Compound & Space group & Case & Functional & Remark & Surface energy [J m⁻²] \\
\hline
As1 Nb2 P1(010) & #44 & 6.8 Å film & WC & doubtful: it includes the strain energy of another functional's geometry & 2.69 \\